Computed values

1. (0001) Bi3Te4 surface (R-3m): r2SCAN+D4 E_vac − EF 4.38 eV
2. (105) β-Mo2N surface: r2SCAN+rVV10 E_vac − EF 3.94 eV [measured: Mo2N (phase not stated): work function = 5.33 eV]
3. (001) B19 PdTi surface (Pmma): r2SCAN E_vac − EF 4.42 eV
4. (101) tetragonal Pt2Si surface: r2SCAN+rVV10 E_vac − EF 5.01 eV [measured: Pt2Si (I4/mmm): work function = 5.6 eV (approximate mid-value of reported values)]
5. (101) TiZr2N2 surface (C2/m): r2SCAN E_vac − EF 2.58 eV
6. CrC (Fm-3m), (100) surface: PBEsol E_vac − EF 4.78 eV
7. (001) Mo2Ti4Si5 surface (Ibam): r2SCAN E_vac − EF 3.89 eV
8. (10-11) kappa-phase Mo4Hf9B surface: r2SCAN E_vac − EF 3.89 eV
9. (100) ZnPtHf surface (Pnma): r2SCAN E_vac − EF 4.41 eV
10. (001) NiLa2 surface (Pnma), nonmagnetic calculation: PBEsol E_vac − EF 2.50 eV
11. (100) orthorhombic perovskite VCaO3 surface: r2SCAN E_vac − EF 4.08 eV
12. (100) SnNiTm surface (Pnma), nonmagnetic calculation: r2SCAN+rVV10 E_vac − EF 2.85 eV
13. (110) ScGe surface (Pnma): r2SCAN E_vac − EF 3.84 eV
14. SrPd2Zn3 (P6/mmm), (20-21) surface: r2SCAN E_vac − EF 3.28 eV
15. La2Ru (Pnma), (110) surface: r2SCAN E_vac − EF 2.68 eV
16. (010) Sn2RuLa5 surface (Pbam): r2SCAN+rVV10 E_vac − EF 2.93 eV